Calculated properties

crystal; space group; method; result; experiment
VZnZr₂; P4/mmm; DFT (r2SCAN); heat of formation -0.05 eV atom⁻¹; -
S₂Sb₂SnTe₂; R3m; hybrid DFT (HSE06); computed E_gap 0.15 eV; -
arsenic(III) sulfide; Pnma; HSE06+D3(BJ); computed E_gap 1.72 eV; As2S3 (amorphous): optical gap 2.28 eV (300 K, photon energy where absorption coefficient is 100 cm-1, optical absorption)
Cu₅Sc; F-43m; MACE-MPA-0 (machine-learned potential); "Hill shear modulus 49.30 GPa; aggregate Young's modulus Y (VRH) 129.1 GPa; c11 165.7 GPa; c12 86.45 GPa; c44 57.06 GPa; Voigt-Reuss-Hill Poisson ratio ν_VRH 0.309"; -